Simulation summary

According to r2SCAN+U, Ca2Fe2O5 in No. 164 has a density of 3.93 g/cm³ and an energy above competing phases of 70 meV/atom. Measurements on Ca2Fe2O5 (orthorhombic, Pnma) find a density of 4026 kg/m³, or 4.026 g/cm³ (X-ray density).
According to r2SCAN+rVV10, SrAg2Au4 in No. 139 has a density of 13.01 g/cm³, an energy above competing phases of 5 meV/atom, a cohesive energy of 3.73 eV/atom and a states at Fermi level of 0.34 per eV per atom.
According to r2SCAN, InTe in No. 194 has a density of 5.37 g/cm³, an energy above competing phases of -53 meV/atom and a cohesive energy of 2.81 eV/atom. As measured, InTe (I4/mcm) has a density of 6.29 g/cm³ (298 K).
According to r2SCAN+U, Tl2Cr3O12 in R-3 has a density of 4.30 g/cm³ and an energy above competing phases of 21 meV/atom.
At the r2SCAN level, Zr4Ni2In5 in No. 10 shows a density of 7.85 g/cm³, an energy above competing phases of 13 meV/atom, a cohesive energy of 4.46 eV/atom and a states at Fermi level of 0.45 per eV per atom.
At the r2SCAN level, marcasite-type FeP2 shows a density of 5.20 g/cm³, an energy above competing phases of -38 meV/atom and a cohesive energy of 4.25 eV/atom. In the lab, it shows a density of 5.07 g/cm³ (X-ray).
At the r2SCAN level, PdZr8SbAs3Te8 in No. 166 shows a density of 6.77 g/cm³, an energy above competing phases of 57 meV/atom, a cohesive energy of 4.83 eV/atom and a states at Fermi level of 0.47 per eV per atom.
At the r2SCAN+rVV10 level, Rb2CdZnH2Te2 in Pmc21 shows a density of 4.50 g/cm³, an energy above competing phases of 35 meV/atom and a cohesive energy of 2.41 eV/atom.
At the r2SCAN level, A15 Fe shows a density of 7.72 g/cm³, an energy above competing phases of 81 meV/atom, a cohesive energy of 4.58 eV/atom and a states at Fermi level of 0.85 per eV per atom. When Fe (Im-3m) is measured, the density is 7.874 g/cm³ (at STP) and the cohesive energy is 406 kJ/mol, or 4.21 eV per atom (heat of atomization).
At the r2SCAN+rVV10 level, AgBe6Au11O24 in P-1 shows a density of 8.91 g/cm³, an energy above competing phases of 14 meV/atom and a cohesive energy of 4.25 eV/atom.
According to r2SCAN, Co8Ir15Zn9 in No. 156 has a density of 15.38 g/cm³, an energy above competing phases of 46 meV/atom and a states at Fermi level of 0.56 per eV per atom.
According to r2SCAN+rVV10, Ti2HSe in P4/nmm has a density of 5.22 g/cm³, an energy above competing phases of 56 meV/atom, a cohesive energy of 4.56 eV/atom and a states at Fermi level of 0.33 per eV per atom.
According to r2SCAN+rVV10, Y3AgSiSe7 in No. 146 has a density of 5.02 g/cm³, an energy above competing phases of 106 meV/atom and a cohesive energy of 4.74 eV/atom.
According to r2SCAN+rVV10, BiGe16Te15 in No. 166 has a density of 5.92 g/cm³, an energy above competing phases of 28 meV/atom, a cohesive energy of 3.32 eV/atom and a states at Fermi level of 0.10 per eV per atom.
According to r2SCAN, Sc2WO6 in No. 150 has a density of 5.84 g/cm³, an energy above competing phases of -9 meV/atom and a cohesive energy of 6.88 eV/atom.
According to r2SCAN, CaTi4SiN3 in Pmma has a density of 3.82 g/cm³, an energy above competing phases of 254 meV/atom, a cohesive energy of 5.71 eV/atom and a states at Fermi level of 0.43 per eV per atom.